DFT results

1. AlGa6N2P5 in #8: PET-OMat-S (machine-learned potential) isotropic shear modulus μ (Hill approximation) 55.95 GPa, Hill-averaged Young's modulus 138.8 GPa, isotropic Poisson ratio (VRH) 0.240, Vickers hardness predicted by an empirical model 8.449 GPa, longitudinal wave velocity of the polycrystalline aggregate 6.261 km s⁻¹, polycrystalline shear wave velocity 3.659 km s⁻¹
2. AlNb6Pb in #200: PET-OMAD-S (machine-learned potential) isotropic shear modulus μ (Hill approximation) 45.01 GPa, Hill-averaged Young's modulus 122.4 GPa, second-order elastic constant C11 234.5 GPa, second-order elastic constant C12 100.7 GPa, second-order elastic constant C44 34.34 GPa, isotropic Poisson ratio (VRH) 0.360